Q: What does r²SCAN give for the (11-20) surface of Ta2CN (space group P-6m2) (4.5 Å film)?
A: The surface energy is 3.10 J m⁻².